Formula	System	Method	Remark	Solute binding energy relative to a substitutional site in bulk Rh, negative if bound [eV]
aluminum at the Σ5 (310)[001] symmetric tilt grain boundary in fcc rhodium	replacing rhodium 2.9 Å from the grain-boundary plane, one solute atom for every 0.91 nm²	DFT (r2SCAN)	this method missed its lab check	0.01